DFT results

LDA gives orthorhombic NiGe(010) surface (5.1 Å slab) a WF of 4.80 eV.
PW91 gives AgSe (space group F-43m) (remark: doubtful: it includes the strain energy of another functional's geometry) a ΔH_f of 0.07 eV atom⁻¹.
r2SCAN+D3(BJ) gives a 2D form of 1T-HfS2 (thickness 1 layer) a cleaving energy of 0.33 J m-2.
HSE06@PBE predicts that a 2D form of W2SeTe3 (space group No. 12) (2-layer slab) has a computed direct gap E_g,dir of 1.532 eV.